First-principles data

HSE06 run on Si5C (P3m1), (0001) biaxial strain, ε = -0.8% finished: near-Fermi-level density of states (DOS, window half-width ≈ 0.2 eV) = 0.026 states/eV per atom, energy relative to the unstrained structure = 1.605 meV atom⁻¹, average in-plane stress (tensile positive) = -1.934 GPa
r²SCAN run on InAl4PAs4 (R3m), +0.75% uniaxial strain along [0001] finished: ε(0) = 10.9
r²SCAN+SOC run on Cs3H2F (Immm) finished: mean atomic volume = 30.2 Å³ per atom
TASK run on Pt2P3N (P2_1), -1.5% uniaxial strain parallel to [010] finished: calculated lowest direct band-gap energy E_dir = 1.018 eV
rev-vdW-DF2 run on BaAuSi (P-6m2) finished: formation energy from the elements = -0.62 eV/atom
SCAN+rVV10 run on Al3AgMg3Ge2 (P-62m) finished: near-Fermi-level density of states (DOS, window half-width ≈ 0.2 eV) = 0.296 states/eV per atom
LDA run on CuAl (Pm-3m), +0.8% biaxial strain in the (001) plane (remark: doubtful: the k-mesh, or the interpolation on it, may be too coarse) finished: lowest zone-centre optic mode frequency (negative when imaginary) = 259.6 cm-1
GGA-PBEsol run on LaAlIn2O6 (R-3) finished: ε(0) = 14.2